Simulation summary

At the MACE-MPA-0 (machine-learned potential) level, neutral antisite Al on the Ga sublattice (site 5 of 6) in ordered In0.125Ga0.75Al0.125P [#1] (32-atom supercell, elemental reference states) shows a defect formation enthalpy ΔH_f of -0.1 eV. According to PBEsol, the (110) surface of ZnO [I4cm] (9.0 Å film) has an electron affinity χ of 4.6 eV. Experimentally, ZnO (wurtzite, P63mc) has an electron affinity of 4.35 eV. At the HSE06 level, neutral antisite Ir on the Ga sublattice in Hf5IrGa2 [#69] (32-atom supercell, elemental reference states) (remark: doubtful: it includes the strain energy of another functional's geometry) shows a defect formation enthalpy ΔH_f of -1.2 eV. At the r2SCAN level, a Cd-on-Al substitution in Hf3AlN [#63] (substitution level 1/6) shows a unit cell dimension a of 3.312 Å, a cell length b of 11.39 Å, a unit-cell edge length c of 8.893 Å, an average distance from the dopant site to its 8 nearest neighbors of 2.919 Å and a per-atom volume change ΔV/V_0 of 0.927 %. At the SCAN+rVV10 level, KFeAs [#129] shows a total magnetic moment per atom of 0.6 μ_B/atom. According to PBEsol, AuCuF6 [#14] has an atomic volume of 14 Å^3/atom. According to r2SCAN+SOC, V substituting for Ti in Nb3TiC2Ge2 [P3m1] (1 in 4) has a DOS near E_F (about ±0.4 eV) of 0.443 states/eV per atom. According to PBEsol, the (0001) surface of CsMo3S3 [#176] (8.8 Å slab) has an electron affinity χ of 4.0 eV. According to r2SCAN+rVV10, MoVSe2Te2 [Pm] has a computed bandgap energy of 0.0 eV. At the SG4 level, the (11-20) surface of CdIn4Sb4S [#160] (6.8 Å slab) shows an electron affinity χ of 4.2 eV. According to optB88-vdW, the (11-20) surface of TiTaCN [R3m] (6.1 Å film) has a DOS near E_F (about ±0.2 eV) of 0.460 states/eV per atom. At the TM level, the neutral Na vacancy in Na2H4AlO4Cl [#129] (48-atom supercell, elemental reference states) (remark: doubtful: it includes the strain energy of another functional's geometry) shows a defect formation enthalpy ΔH_f of 5.4 eV. According to HSE06, the (100) surface of SrAg3Ga [I4mm] (9.4 Å film) has a computed bandgap energy of 0.0 eV. At the r2SCAN level, MgZrAg [#129] shows a unit cell dimension a of 3.327 Å, a unit-cell edge length c of 11.05 Å, a ρ of 6.064 g cm⁻³, an average distance from each atom to its closest neighbor of 2.891 Å and a shortest interatomic distance of 2.828 Å. At the r2SCAN-L level, Mg2Si3O8 [#12] shows an average electron effective mass of 0.43 m0. At the rev-vdW-DF2 level, ordered ZrS0.5Se1.5 [#31] shows a computed bandgap energy of 0.4 eV. According to BEEF-vdW, a Co-on-Al substitution in zinc-blende aluminum nitride (with 3.7% cobalt) has a computed energy gap between occupied and unoccupied states of 0.000 eV. At the PET-OMat-S+D3(BJ) (machine-learned potential) level, a Bi-on-Si substitution in Li2CdSiO4 [#31] (substitution level 1/4) shows a substitutional energy of 7.6 eV. At the HSE06 level, the (100) surface of Cu2NiAsS4 [I-42m] (7.8 Å film) shows a DOS near E_F (about ±0.2 eV) of 0.234 states/eV per atom. According to HSE06, the (001) surface of TiGa [#141] (14.4 Å slab) has a DOS near E_F (about ±0.2 eV) of 0.383 states/eV per atom. At the r2SCAN level, a Cu-on-Zn substitution in Sc2ZnO4 [#227] (substitution level 1/4) shows a unit cell dimension a of 8.725 Å, an average distance from the dopant site to its 4 nearest neighbors of 2.016 Å and a per-atom volume change ΔV/V_0 of -0.062 %. At the HSE06 level, Sc7Co2Se2 [#44] shows a DOS near E_F (about ±0.4 eV) of 0.482 states/eV per atom. According to PBEsol, Sc2RuPd [#123] has an atomic volume of 17 Å^3/atom. According to PBEsol, the neutral As vacancy (site 3 of 3) in In5Ga2P4As3 [#8] (42-atom supercell, elemental reference states) (remark: doubtful) has a defect formation enthalpy ΔH_f of 2.0 eV. At the r2SCAN level, the (10-11) surface of Mg4YCu2 [#166] (4.1 Å slab) shows an E_vac − E_F of 3.5 eV. According to PET-OMat-S (machine-learned potential), the neutral Se vacancy in TaNb4Se2S2 [#12] (27-atom supercell, elemental reference states) has a defect formation enthalpy ΔH_f of 2.7 eV. At the HSE03 level, AlNbO4 (aluminium niobate) [#13] shows an average electron effective mass of 1.29 m0. According to r2SCAN, a (001)-oriented film of ScHfNi (approximately 8 Å thick, indexed in the ordered unit cell, with Si on the outermost Sc sites) (remark: doubtful: the average over energy may be far from the value at the Fermi level itself, and can even change the other way) has a DOS near E_F (about ±0.2 eV) of 0.740 states/eV per atom. According to PBEsol+SOC, a (001)-oriented film of ZrTiSn (approximately 8 Å thick, indexed in the unit cell of the ordered structure) has a total magnetic moment per atom of 0.1 μ_B/atom. According to r2SCAN, the (001) surface of Au2GeBi2 [P-1] (9.0 Å film) (remark: doubtful: it includes the strain energy of another functional's geometry) has a surface energy γ of 0.4 J/m². At the r2SCAN level, Au2In6Sn [#164] shows a heat of formation of -0.2 eV/atom. According to HSE06, the (100) surface of AlB5N6 [#5] (4.0 Å slab) has a computed E_g (direct) of 1.721 eV.